Within LAK on r2SCAN geometries, a Ga atom (neighbours O at 1.83, 1.85, 1.86 and 1.87 Å; nearest metal Zn at 2.88 Å; 3.97 Å from the defect) at interstitial H (charge +1; as a hydroxyl; nearest metals In at 2.6 Å, Ga at 2.7 Å, Zn at 2.7 Å, Zn at 2.8 Å and Ga at 3.0 Å) in amorphous InGaZnO4 (remark: such values missed their lab check; a learned potential made the glass) is found to have a quadrupole interaction constant C_Q of the ⁷¹Ga nucleus of -11.7 MHz and a quadrupolar asymmetry of 0.51.